First-principles data

| Crystal | Space group | System | Method | Remark | Result |
|---|---|---|---|---|---|
| gas-phase ligand exchange between Ga(CH₃)₃ and SiH₂I₂ to form Ga(CH₃)₂I and SiH₂ICH₃ | - | - | PW6B95-D3(BJ)//ωB97X-D3(BJ) | not checked against measurements | ΔH‡(298 K) relative to separated reactants on the singlet surface 78.4 kJ/mol |
| substitutional Ti on an In site with added H near the amorphous HfO₂/amorphous In₃GaZn₂O₈ interface | - | distance from interface 1 into the amorphous In₃GaZn₂O₈: 3.1 Å | hybrid DFT (HSE06) | one site in one model | total spin magnetisation in charge state +2 0.00 μB |
| SiMeCl3 adsorbed on amorphous Al2O3 with 7.2 OH per nm² | - | coverage 0.90 per nm², reacted: split into SiCH3Cl2 (on O) and Cl (unbound), 1 Si-Cl bond opened | RPBE-D3//r2SCAN+rVV10 | not checked against measurements; one small patch, and a learned potential made the glass; the surface is metastable, as it has a lower form; other products may be lower | adsorption energy of the reacted state relative to the gas-phase molecule (negative if exothermic) -1.56 eV |
| non-crystalline InGaZnO₄ with 6.9 surface OH groups per square nanometer | - | tetrakis(dimethylamido)hafnium adsorbed, simulation cell cross-section 1.16 nm² | transition-state theory on HSE06-D3(BJ)//r2SCAN+rVV10 | not checked against measurements; a lower, reacted state exists; one patch of a glass that a learned potential made; the slab has a lower form | Arrhenius activation energy of molecular desorption at 250 °C 2.63 eV; log10 of the rate constant for non-dissociative desorption in s⁻¹ at 150 °C -8.4; log10 of the rate constant for non-dissociative desorption in s⁻¹ at 250 °C -2.4; log10 of the rate constant for non-dissociative desorption in s⁻¹ at 350 °C 1.7; log10 of the rate constant for non-dissociative desorption in s⁻¹ at 450 °C 4.6 |
| thermal ALD of ruthenium films on the (0001) surface of ruthenium by successive exposures to [Ru(η4-C4H6)(η6-C6H5Et)], O₂ and H₂ | - | doses: 10 Pa for 2 s then 100 Pa for 10 s then 100 Pa for 10 s, with 5 s purges, PhEt: ethylbenzene | a mean-field microkinetic model on rev-vdW-DF2 (worse than guessing on published processes) | this model missed its lab check; the precursor already loosens a ligand as it lands; the model has no sink for the precursor's carbon, so any that stays limits growth; no growth of Ru, with solid RuO2 favoured; that may be false, as this functional puts deposition too far uphill | net growth per cycle (GPC) of Ru at 100 °C 0.00 atoms/nm² |
| CH₃NCH* dissociation to CH₃NC* + H* on Si-terminated RhSi(011), a MnP-type structure indexed with b < a < c | - | - | harmonic transition-state theory on r2SCAN+rVV10//rev-vdW-DF2 | the same calculation in rev-vdW-DF2 missed its lab check on barriers | log10(k_1/s⁻¹), forward step, T = 200 °C 0.6; log10(k_1/s⁻¹), forward step, T = 300 °C 2.8; log10(k_1/s⁻¹), forward step, T = 400 °C 4.4; log10(k_rev/s⁻¹) at 300 °C, per site at unit coverages 8.2 |
| SiC | P6₃mc, hexagonal | (0001) double Shockley stacking fault (6,2), 4H, Zhdanov sequence along the outward normal of the Si face | PBEsol on r2SCAN geometries | - | potential energy offset for electrons across the fault, cation-face side minus anion-face side -0.250 eV |
| the Σ19 (116)[1-10] symmetric tilt grain boundary in bcc Nb | - | - | DFT (r2SCAN) | not checked against measurements | separation energy per unit area with respect to the crystal's relaxed free surfaces 3.96 J m-2; bulk cleavage energy on the grain boundary planes 5.09 J m-2 |